{"formula": "Si2CN4", "sg": "Aea2", "case": "interstitial Pt", "xc": "r2SCAN meta-GGA", "Bader charge on Pt for defect charge state q = +2 [e]": 0.78, "Bader charge on Pt for defect charge state q = 0 [e]": 0.17, "Bader charge on Pt for defect charge state q = -2 [e]": 0.22, "Bader charge on Pt for defect charge state q = -3 [e]": 0.06}
{"formula": "zincblende cadmium(II) telluride", "sg": "F-43m", "case": "platinum interstitial", "xc": "r2SCAN+rVV10", "Bader charge on Pt for defect charge state q = +1 [e]": -0.48, "Bader charge on Pt for defect charge state q = 0 [e]": -0.57}
{"formula": "2H-MoTe2", "sg": "P63/mmc", "case": "Pt on Mo's site", "xc": "r2SCAN+rVV10", "Bader charge on Pt for defect charge state q = +2 [e]": -0.54, "Bader charge on Pt for defect charge state q = +1 [e]": -0.54}
{"formula": "ScAl₇N₈", "sg": "Cm", "case": "platinum interstitial, an ordered alloy", "xc": "r2SCAN meta-GGA", "remark": "this charge state isn't settled", "Bader charge on Pt for defect charge state q = +4 [e]": 0.76, "Bader charge on Pt for defect charge state q = +1 [e]": -0.45, "Bader charge on Pt for defect charge state q = 0 [e]": -0.78, "Bader charge on Pt for defect charge state q = -2 [e]": -1.73}